DFT results

| formula | symmetry | method | calculated smallest direct gap [eV] |
|---|---|---|---|
| Mg2SbAs3 | Cmc21 | GW (G₀W₀@PBEsol) | 1.184 |